Calculated properties

Within r2SCAN meta-GGA, an O atom (bonded to 1 In and 3 Zn; 3.32 Å from the defect) at interstitial H (charge +1; as a hydroxyl; nearest metals Zn at 2.3 Å, Zn at 2.4 Å, In at 2.7 Å, Zn at 2.9 Å and Zn at 3.2 Å) in amorphous indium zinc oxide with an atomic In:Zn ratio of 1:3 (remark: such values missed their lab check; a learned potential made the glass; includes a lasting rearrangement of the glass) is found to have a ¹⁷O quadrupolar coupling constant C_Q of -2.44 MHz and an electric field gradient asymmetry parameter of 0.53.

Within r²SCAN with HSE06 band edges, vanadium at the Si position in O₄SiZr [I4₁/amd] (at the chemical-potential limit giving the lowest formation energy, Δμ(V) = -4.04 eV, Δμ(Si) = -5.45 eV (elemental references)) (remark: not checked against measurements) is found to have an energy of formation for net charge +1 with the electron chemical potential at the VBM of -2.84 eV, an energy of formation for net charge 0 with the electron chemical potential at the VBM of 0.71 eV, an energy of formation for net charge -1 with the electron chemical potential at the VBM of 5.06 eV, an energy of formation for net charge -2 with the electron chemical potential at the VBM of 11.35 eV and a midgap formation energy of 0.38 eV.

The W-Ba pair (W_Hf–Ba_Hf) in m-HfO₂ (charge -1, spin 1/2, about C1 symmetry, nucleus: Hf with 7 O at 2.06 to 2.23 Å, 3.85 Å from the atom with the most spin) was studied in PBEsol on HSE06 geometries, where its ∫(ρ↑ − ρ↓) dV over the atom's Voronoi cell equals 0.012 electrons.

The etch step (*O)3Si(NH2) + H2O(g) → (*O)2Si(NH2)(OH) + *OH (H2O breaking the Si-O back bond) on α-cristobalite SiO2(101) with 4.9 NH2 per nm² (1.63 nm² cell) was studied in HSE06-D3(BJ)//r²SCAN+rVV10 (remark: the surface is metastable, as it has a lower form), where its calculated HOMO–LUMO gap of the thin slab before the step, including surface states equals 6.06 eV, its vacuum-aligned HOMO level of the starting slab equals -6.70 eV, its E_LUMO (slab, before reaction, vs. vacuum) equals -0.63 eV, its calculated band gap of the thin slab at the transition state, including surface states equals 5.51 eV and its calculated bandgap of the thin slab with surface states in the adsorbed-product configuration equals 6.01 eV.

A C atom (in C2H6Ga; bonded to 3 H and Ga) of the adsorbed product of the step GaMe3 → GaMe2* + Me* on bare (110)-oriented tantalum surface (surface concentration Γ = 0.81 nm⁻²) was studied in r²SCAN ΔSCF on r²SCAN+rVV10 geometries (remark: not checked against measurements; the product may have lower forms), where its chemical shift ΔE_b of the C 1s core level, vacuum-referenced by adding the adsorbate-free surface's work function, relative to C bound to 3 H and Ga in an isolated Ga(CH3)3 molecule equals -1.15 eV, its initial-state part of the C 1s shift (relative to C bonded to 3 H and Ga in gaseous GaMe3, after adding the adsorbate-free surface's work function) equals 1.01 eV and its final-state (screening) part of the C 1s shift (relative to C bonded to 3 H and Ga in gaseous GaMe3, after adding the adsorbate-free surface's work function) equals -2.16 eV.

Co diffusion along the coincidence interface of Ru(0001) with β-Si3N4(0001) (coincidence-site match of 25:3 surface cells, θ = 30°, Si₃N₄ strain 2.6%, 2.6%) was studied in DFT (PBEsol) (remark: the same calculation in r2SCAN missed its lab check; an idealized interface), where its diffusion activation energy along [2-1-10], including any defect formation equals 3.32 eV, its diffusion activation energy along [01-10], including any defect formation equals 3.32 eV, its minimum activation energy over directions, referenced to bulk diffusion equals -1.87 eV and its activation energy of the triple product sδD_gb minus that of bulk diffusion (easiest direction) equals -2.68 eV.

B in an interstitial position (Bᵢ) in β-N₄Si₃ was studied in HSE06 hybrid DFT (remark: a lower state may be missing; the guest may have taken a host atom's site; this method missed its lab check on levels), where its zero-phonon line for hole capture in charge state 0 equals 3.48 eV.

ZnO in the layered hexagonal phase constrained to stay flat, with S replacing 8.33% of the anions (variable-cell relaxation to zero stress, Zn₄₈O₄₄S₄ supercell) was studied in DFT-LDA (remark: not checked against measurements), where its a lattice parameter equals 3.404 Å and its lattice constant c equals 4.564 Å.

Within CCSD(T)//ωB97X-D3(BJ), the ionizing electron–C₂F₅CH₂OH collision producing CF₃CF₂CH₂ + OH⁺ + 2e in the gas phase (parent molecule: 2,2,3,3,3-pentafluoro-1-propanol) is found to have a thermodynamic energy threshold E_thr at 0 K of 16.90 eV.

InAlP2 (P-4m2) with Si on 6.25% of the P sites (1.4×10²¹ cm⁻³) (ordered alloy, periodic array of neutral dopants, at the undoped r2SCAN lattice, no spin-orbit coupling) was studied in r2SCAN meta-GGA (remark: not checked against measurements; one dopant per cell can't show mixed charge states), where its number of delocalised holes introduced per dopant equals 1.

Ti diffusion along the Σ3 (110) twist grain boundary in bcc Mo was studied in DFT (PBEsol) (remark: the same calculation in r2SCAN missed its lab check), where its diffusion activation energy along [1-12], including any defect formation equals 3.91 eV, its diffusion activation energy along [1-1-1], including any defect formation equals 3.67 eV, its minimum activation energy over directions, referenced to bulk diffusion equals -0.71 eV and its activation energy of the triple product sδD_gb minus that of bulk diffusion (easiest direction) equals -0.56 eV.

W on an Al site at the Al-terminated θ-CuAl₂(001)/Ta-terminated WC-type TaN(0001) coincidence interface (minimum-energy site, areal solute density 1/1.08 nm⁻², commensurate 3:15 surface cells, θ = 15°, ε(TaN) = 0.1%, -3.7%) was studied in r2SCAN meta-GGA (remark: an idealized interface, with no sites tried inside the TaN), where its minimum W-Al distance from the solute equals 2.73 Å, its minimum W-Cu distance from the solute equals 2.99 Å, its minimum W-Ta distance from the solute equals 3.00 Å and its Voronoi volume of the W solute equals 16.6 Å3.